First-principles data

optB88-vdW//rev-vdW-DF2 run on bond scission of adsorbed CH₃Cl that gives CH₃* and Cl* on ruthenium (0001) (remark: the same calculation in rev-vdW-DF2 missed its lab check) finished: transition-state energy relative to the adsorbed reactant = 0.69 eV, E_TS − E(gas-phase reactant) = 0.01 eV
RPBE//rev-vdW-DF2 run on elementary step MoO(OH)I₂* + * → MoOI₂* + OH* on Mo(110) (remark: further bonds break past the saddle) finished: transition-state energy relative to the adsorbed reactant = 0.37 eV
r2SCAN+rVV10//rev-vdW-DF2 run on the reaction W(C2H5)F3* → WF3* + C2H5* on W(110) (remark: the same calculation in rev-vdW-DF2 missed its lab check) finished: transition-state energy relative to the adsorbed reactant = 0.59 eV
optB88-vdW//rev-vdW-DF2 run on bond scission of adsorbed CH₃O that gives CH₃* and O* on copper (111) (remark: the same calculation in rev-vdW-DF2 missed its lab check) finished: transition-state energy relative to the adsorbed reactant = 1.79 eV
rev-vdW-DF2 run on SiH₃OC(CH₃)(CHC(CH₃)(O))* → SiH₂OC(CH₃)(CHC(CH₃)(O))* + H* on Si-terminated CoSi₂(111) (remark: this method missed its lab check; a lower, chelated state may have been missed; the saddle is mainly another motion than the bond's breaking) finished: transition-state energy relative to the adsorbed reactant = 0.26 eV
RPBE//rev-vdW-DF2 run on reaction Al(N(CH3)2)(Me-amd)* → Al(N(CH3)2)* + Me-amd* on Al-terminated RuAl(100), Me-amd: N,N'-dimethylacetamidinate finished: transition-state energy relative to the adsorbed reactant = 0.31 eV
r2SCAN+rVV10//rev-vdW-DF2 run on the reaction chain-C6* → CCCCC* + C* on Rh(111), chain-C6: a chain of bare carbon atoms (remark: the same calculation in rev-vdW-DF2 missed its lab check; the slab's lower magnetic state isn't used) finished: transition-state energy relative to the adsorbed reactant = 1.16 eV
rev-vdW-DF2 run on the reaction MoCl4* → MoCl3* + Cl* on Si-terminated tetragonal MoSi2(112) (remark: this method missed its lab check; the barrier may be too low, as DFT didn't follow the whole path; it probably has a faster way to split) finished: transition-state energy relative to the adsorbed reactant = 0.05 eV, E_TS − E(gas-phase reactant) = -2.65 eV
r2SCAN+rVV10//rev-vdW-DF2 run on the reaction Al(CH3)* → Al* + CH3* on Al/Sc-terminated Al3Sc(111) (remark: the same calculation in rev-vdW-DF2 missed its lab check; a stray imaginary mode, so a lower structure may lie near) finished: transition-state energy relative to the adsorbed reactant = 1.36 eV
rev-vdW-DF2 run on the reaction Al(C2H5)I* → Al(C2H5)* + I* on Al-terminated Al3Ta(110) (remark: this method missed its lab check; the saddle has no imaginary mode on a rigid slab; the top lies below the separated reactants or products) finished: transition-state energy relative to the adsorbed reactant = 0.31 eV
rev-vdW-DF2 run on SiCl₄_ad → SiCl₃_ad + Cl_ad on TiSi₂(021) (C49 phase, Si termination, axes b > c > a) (remark: this method missed its lab check; DFT didn't follow the whole path) finished: transition-state energy relative to the adsorbed reactant = 0.52 eV, E_TS − E(gas-phase reactant) = 0.17 eV
r2SCAN+rVV10//rev-vdW-DF2 run on dissociation of adsorbed AlFI into AlI* and F* on Al-terminated Al₃Ti(110) (remark: the same calculation in rev-vdW-DF2 missed its lab check) finished: transition-state energy relative to the adsorbed reactant = 0.66 eV
r2SCAN+rVV10//rev-vdW-DF2 run on elementary step AlH₂(N(CH₃)₃)* → AlH₂* + N(CH₃)₃* over the Al/Rh-terminated RhAl(110) slab (remark: the same calculation in rev-vdW-DF2 missed its lab check) finished: transition-state energy relative to the adsorbed reactant = 0.90 eV
optB88-vdW//rev-vdW-DF2 run on hydrogen transfer from adsorbed SiH₃N(C(CH₃)(NCH₃))(CH₃) to the Ni/Si-terminated NiSi(111) surface leaving adsorbed SiH₂N(C(CH₃)(NCH₃))(CH₃) (remark: the same calculation in rev-vdW-DF2 missed its lab check; the barrier may be too low, as DFT didn't follow the whole path; it probably has a faster way to split) finished: transition-state energy relative to the adsorbed reactant = 0.12 eV, E_TS − E(gas-phase reactant) = -2.17 eV
r2SCAN+rVV10//rev-vdW-DF2 run on the reaction CH2C(C)CH2* → CH2CC* + CH2* on Mo/N-terminated β-Mo2N(001) (remark: the same calculation in rev-vdW-DF2 missed its lab check; the program warned about an electronic state) finished: transition-state energy relative to the adsorbed reactant = 1.64 eV
RPBE//rev-vdW-DF2 run on C₂H₂* → 2 CH* on Ir(111) finished: transition-state energy relative to the adsorbed reactant = 0.66 eV, E_TS − E(gas-phase reactant) = -1.65 eV